We ran RPBE//r2SCAN+rVV10 on the etch step (*Si)3CH + I(g) → (*Si)3C• + HI(g) (I• taking H) on (000$\bar{1}$) face of 4H-SiC with a monolayer of H, one on each top C atom (0.98 nm² supercell) (remark: not checked against measurements; on the hexagonally stacked one of this polytype's two terraces; without the halogen atom's spin-orbit coupling) and found that its reaction energy (from the separated reactants to the separated products) is 0.93 eV.
When CH$_3$OH(a) → CH$_3$O(a) + H(a) on the Rh(211) surface with a preadsorbed chlorine density of 5.6 atoms/nm² (supercell area of 1.07 nm²) is calculated with RPBE//rev-vdW-DF2 (remark: not checked against measurements), the reaction energy (each species adsorbed separately) is 0.40 eV.
We ran RPBE//rev-vdW-DF2 on the reaction Al(EtCp)(CH3)* → Al(CH3)* + (EtCp)* on Al-terminated Ni2Al3(10-11) (remark: this method puts whole depositions too far uphill; an adsorbate's ring lies on the surface, and has nearly left its metal) and found that its reaction energy (each species adsorbed separately) is -1.07 eV.
When the dissociation step *CH$_3$NC(CH$_3$)(O)NCH$_2$ → *CH$_3$NC(CH$_3$)O + *CH$_2$N on the (0001) facet of Co is calculated with optB88-vdW//rev-vdW-DF2 (remark: not checked against measurements), the reaction energy (each species adsorbed separately) is -1.43 eV.
When the etch step (*Ge)(*GeF)GeF2 + Cl2(g) → (*Ge)GeClF2 + *GeClF (Cl2 breaking the Ge-Ge chain bond; once the site has reacted with 1 F2) on Ge(110) capped by a monolayer of F, one on each topmost Ge (1.36 nm² supercell) is calculated with HSE06-D3(BJ)//r2SCAN+rVV10 (remark: not checked against measurements), the reaction energy (from the separated reactants to the product) is -2.57 eV.
When the reaction Ti(CH3)Cp2* → TiCp2* + CH3* on Si/Ti-terminated Ti5Si3(0001) is calculated with RPBE//rev-vdW-DF2 (remark: this method puts whole depositions too far uphill; the program warned about an electronic state; an adsorbate's ring lies on the surface, and has nearly left its metal), the reaction energy (each species adsorbed separately) is -0.85 eV.
When the reaction O-H* + O-SiF3* → (O)2SiF2* + HF (later ligand exchange; following O-H* + SiF4 → O-SiF3* + HF; the grafted Si is bonded to one O of the surface) on a-SiO$_2$ with 4.1 OH/nm² (1.45 nm² supercell) is calculated with rev-vdW-DF2//r2SCAN+rVV10 (remark: not checked against measurements; one patch of a glass that a learned potential made), the reaction energy (to the separated products) is 0.74 eV, the reaction energy (to the adsorbed products, before desorption) is 0.41 eV and the desorption energy of the gaseous product is 0.33 eV.
We ran rev-vdW-DF2 on the reaction Al(N(CH3)2)Cl* → AlCl* + N(CH3)2* on Al/Cu-terminated η2-CuAl(001) (axes b < c < a) (remark: this method puts whole depositions too far uphill) and found that its reaction energy (each species adsorbed separately) is 0.59 eV.
We ran HSE06-D3(BJ)//r2SCAN+rVV10 on the ligand transfer F* + AlCl(CH3)2 → Cl* + AlF(CH3)2, which hands Cl to a top Ni atom (originally bonded to 5 F) on NiF2(110) (1.20 nm² cell) (remark: not checked against measurements; the ligand ends on another atom) and found that its reaction energy (from the separated reactants to the separated products) is -0.54 eV.
When AlH(CH$_3$)$_2$Cl* + RuCl(CO)$_3$* -> Al(CH$_3$)$_2$Cl* + RuHCl(CO)$_3$* on Al/Ru-terminated RuAl (110) is calculated with rev-vdW-DF2 (remark: this method puts whole depositions too far uphill), the reaction energy (each species adsorbed separately) is 0.03 eV.
When the ligand transfer F* + Hacac → acac* + HF, which hands acac to a top Al atom (originally bonded to 5 F) on α-phase AlF$_3$(11$\bar{2}$0) (1.39 nm² supercell) is calculated with ωB97M-V//r2SCAN+rVV10 (remark: not checked against measurements; the product has a lower form), the reaction energy (from the separated reactants to the separated products) is -0.97 eV and the desorption energy of the gaseous product is 1.48 eV.
When the reaction N2O* → N2* + O* on Ru(0001) precovered with 1.3 dmbd per nm² (1.59 nm² cell, dmbd: 2,3-dimethylbutadiene) is calculated with RPBE//rev-vdW-DF2 (remark: not checked against measurements), the reaction energy (each species adsorbed separately) is -3.05 eV.
We ran rev-vdW-DF2 on H transfer to the surface, AlH$_3$(N(CH$_3$)$_3$)* → AlH$_2$(N(CH$_3$)$_3$)* + H*, on Al-terminated NiAl(100) (remark: this method puts whole depositions too far uphill) and found that its reaction energy (each species adsorbed separately) is 0.07 eV.
We ran r2SCAN+rVV10 on the reaction H2 → H* + H* (dissociative adsorption) on bare β-Ga2O3(010) (1.37 nm² cell) (remark: not checked against measurements; a product with both H on O may be much lower) and found that its reaction energy (from the separated reactants to the product) is -1.06 eV.
When the reaction SH* → S* + H* (decomposition of an adsorbed fragment; the group's H moves to a surface As atom that is three or more bonds from its site, and its S atom bonds to a surface In atom that is two bonds from its site) at two bonded surface atoms (In-SH and As-H) on InAs (110) surface, otherwise clean (1.57 nm² supercell) is calculated with RPBE//r2SCAN+rVV10 (remark: not checked against measurements), the reaction energy is 0.94 eV and the reaction energy (to the product, at the best site found) is 0.81 eV.
When the etch step H(g) → H (on its neighbour Si), with the surface's Ge-Si parted (the first reaction of H• near the Ge-Si back bond of (*Si)2GeH2; once the site has reacted with 1 H2) on Si$_{0.5}$Ge$_{0.5}$(100)-(2×1), with one H on each dimer atom (near the site: one Si atom starts bonded to Si at 2.36, Ge at 2.38, Ge at 2.39, Ge at 2.40 Å, 1.22 nm² cell) is calculated with r2SCAN+rVV10 (remark: not checked against measurements; one random arrangement of the alloy), the reaction energy (from the separated reactants to the product) is -1.02 eV.